First-principles data

We ran r2SCAN + T-matrix on In on Be's site in wurtzite BeO (space group P63mc) (charge -1) (remark: not checked against measurements; the defect's scattering is probably a little low; a weak resonance can come from the cell's size) and found that its resonant phonon-scattering frequency is 3.3 THz.

We ran r2SCAN+rVV10 on one Ne atom on free-standing monolayer 1H-WSe2 with two Se vacancies, one in each face and as close as they can be (at the bottom of the physisorption potential well) and found that its net spin moment is 0.00 μB.

We ran r2SCAN+rVV10 on t-HfO₂:Al (P42/nmc) with 6.25% Al on the cation sublattice and 1.56% charge-compensating V_O on the O sublattice (in-plane lattice fixed to the polar phase's (001) plane at +1% biaxial strain, most stable orientation of this phase, one Hf₃₀Al₂O₆₃ special quasirandom structure) (remark: not checked against measurements; the tetragonal cell is distorted, and is tetragonal only on average) and found that its shortest edge of the pseudocubic cell is 5.024 Å, its middle edge of the pseudocubic cell is 5.048 Å and its longest edge of the pseudocubic cell is 5.275 Å.

We ran rev-vdW-DF2 on the band of the antisymmetric N-H stretch of NH2 bonded to Si (2 modes per cell) at the reacting site after the step N-H* + Hf(NEtMe)4 → N-Hf(NEtMe)3* + HNEtMe on β-Si₃N₄(0001) (NH₂: 6.0 nm⁻², NH: 6.0 nm⁻²) (in-plane cell area of 1.5 nm²) (remark: such values missed their lab check in r2SCAN+rVV10; the product may have lower forms) and found that its harmonic wavenumber (intensity-weighted mean) is 3475 cm-1.

We ran RPBE-D3//r2SCAN+rVV10 on CoCp2 adsorbed on bare Si0.5Ge0.5(100), with buckled dimers (p(2×2)) (coverage 0.82 × 10¹⁴ cm⁻², molecular state) (remark: the same calculation in r2SCAN+rVV10 missed its lab check; partly dissociated, with a bond stretched by over 18%; one random arrangement of the alloy) and found that its adsorption energy (negative if bound) is -1.47 eV.

We ran HSE06-D3(BJ)//r2SCAN+rVV10 with a ωB97M-V cluster correction on the reaction Ge2H6(g) → GeH3* + GeH3* (dissociative adsorption) at the two atoms of one dimer (bare Ge and bare Ge) on otherwise Cl-covered Ge(001)-2×1 (2.56 nm² cell) (remark: not checked against measurements) and found that its adsorption energy before reaction (negative if bound) is -0.91 eV and its reaction energy (from the separated reactants to the product) is -2.36 eV.

When the surface reaction COH_ads → OH_ads + C_ads at the Al-terminated (100) surface of RuAl is calculated with RPBE//rev-vdW-DF2, the activation barrier from the adsorbed reactant is 0.03 eV.

When an In atom (with a share of the trapped electrons; neighbours O at 2.10, 2.12, 2.15 and 2.28 Å; nearest metal In at 2.87 Å; 1.85 Å from the defect) at an O vacancy (charge 0; the missing O was bonded to 3 In; nearest metals In at 1.5 Å, In at 1.9 Å, In at 2.6 Å, In at 3.0 Å and In at 3.5 Å) in amorphous In-Ga-Zn oxide (In:Ga:Zn = 10:1:1) is calculated with r2SCAN (remark: a learned potential made the glass), the gain of s electrons in the atom's sphere (relative to the same atom without the defect) is 0.06.

When the reaction Si-CH3 + HF → Si-F + CH4 of one molecule with one Si-CH3 bond in amorphous Si₃₆N₂₂C₂₈H₅₄ (SiCN:H, [H] = 39 at.%) (one site picked for a low-lying product, d(Si–C) = 1.85 Å, attacked Si bound to 2 N + 2 C, leaving C to 3 H + 1 Si, ∠Si–C–X = 108°, 110°, 114°) is calculated with PBE0-D3(BJ) on r2SCAN+rVV10 geometries (remark: the glass is a bond-switching model), the calculated gap of the cell at Γ (before the molecule comes) is 5.67 eV, the calculated gap of the cell at Γ (with the molecule beside it, before it reacts) is 5.64 eV and the calculated gap of the cell at Γ (in the product) is 5.68 eV.

When a Pd_{Si} center in PdSi (palladium monosilicide) (space group Pnma) is calculated with RPBE + dilute-defect thermodynamics with r2SCAN vibrations (remark: not checked against measurements), the log10 of the equilibrium concentration per lattice site at 400 °C (stoichiometric crystal) is -11.4, the log10 of the equilibrium concentration per lattice site at 400 °C (0.2 at.% excess Pd) is -4.2 and the log10 of the equilibrium concentration per lattice site at 400 °C (0.2 at.% excess Si) is -16.7.

When a 180°-twisted ZrSe₂ bilayer with AbC AcB stacking (P⊥ = 2 GPa, sites bottom → top, anions uppercase) is calculated with r2SCAN+rVV10 (remark: not checked against measurements), the valence band maximum relative to the vacuum above (at Γ) is -5.923 eV, the share of the valence band maximum on layer 1 from the bottom is 71 %, the share of the valence band maximum on layer 2 from the bottom is 29 %, the conduction band minimum relative to the vacuum above (at M) is -5.144 eV, the share of the conduction band minimum on layer 1 from the bottom is 6 % and the share of the conduction band minimum on layer 2 from the bottom is 94 %.

We ran PBE0-D3(BJ)//ωB97X-D3(BJ) on gaseous MoCl2(NCMe)2 (name: bis(acetonitrile)dichloromolybdenum) (remark: not checked against measurements) and found that its vertical ionization energy is 6.64 eV and its adiabatic ionization energy is 6.14 eV.